Calculated properties

Crystal  Symmetry  Case  Functional  Remark  Transition level above valence band (+1/0) [eV]  Transition level below conduction band (+1/0) [eV]
HfZrO4  Pc  Y on Zr's site next to interstitial H, net spin 1 μB at charge +1 and 0 μB at charge 0, in a metastable form at charge 0  DD-r2SCAN  the same atoms are lower as another defect; the host itself traps this carrier about as well  0.89  5.44